LAK on r2SCAN geometries predicts that a Zn atom (bonded to 4 O; 3.34 Å from the defect) at an O vacancy holding one H (charge +1; as H on metal; the missing O was bonded to 2 In, 1 Ga and 1 Zn; nearest metals Ga at 2.0 Å, In at 2.3 Å, Zn at 2.3 Å, In at 2.4 Å and Zn at 3.3 Å) in amorphous InGaZnO4 (remark: such values missed their lab check; a learned potential made the glass) has a quadrupole coupling C_Q of ⁶⁷Zn of -23.8 MHz.